First-principles data

At the r²SCAN level, SrZnAs2O7 [P2_1/c, #14] shows a net moment of 0.0 μB/atom.
According to r²SCAN, BaCrReO6 [P312, #149] has a net moment of 0.0 μB/atom.
At the r²SCAN level, IrBi3 [Pnma, #62] shows a net moment of 0.0 μB/atom.
At the r²SCAN level, HfCoGa2 [I4mm, #107] shows a net moment of 0.0 μB/atom.
At the r2SCAN+rVV10 level, PrSeBr [P2_1/c, #14] (remark: 4f moments left out) shows a net moment of 0.0 μB/atom.
According to r²SCAN, Y8Sc7Ga [P-6m2, #187] (remark: the magnetic order is undecided) has a net moment of 0.3 μB/atom.
According to r²SCAN, Co3Ni8 [C2/m, #12] has a net moment of 1.0 μB/atom.
According to r2SCANh, ordered K0.8Na0.2NbO3 [Pm, #6] has a net moment of 0.0 μB/atom.